Computed values

Zn(SH)Br (P63mc) was studied in G0W0 from r2SCAN, before the exciton, where its calculated Eg (G0W0, no excitonic correction) equals 4.84 eV. Ag2MgSnSe4 (I-42m) was studied in r2SCAN+rVV10, where its calculated Eg equals 0.44 eV.